Computed values

Crystal  Symmetry  System  Theory  Formation energy [eV/atom]  experimental value
silver sulphide (Ag2S)  Cmcm, no. 63  nonmagnetic calculation  r2SCAN+rVV10  -0.11  Ag2S (alpha, orthorhombic, P21/c): formation enthalpy = -0.1126 eV/atom (298 K)
tin molybdenum selenide SnMoSe5  P3, no. 143  -  r2SCAN+rVV10  -0.41  -
molybdenum technetium bromide MoTcBr7  C2/m, no. 12  -  r2SCAN+rVV10  -0.60  -
Ta2NbO8  P2  -  r2SCAN  -2.85  -
manganese gallium nitride (Mn3GaN)  Pm-3m, no. 221  -  r2SCAN  -0.41  -
strontium peroxide (SrO2)  C2, no. 5  -  r2SCAN  -1.86  SrO2 (I4/mmm): formation enthalpy = -641.42 kJ/mol (298 K)
Ge3MoSe6  P2/c, no. 13  -  r2SCAN+rVV10  -0.27  -
chromium germanide Cr7Ge  P-4m2, no. 115  -  PBEsol  0.01  -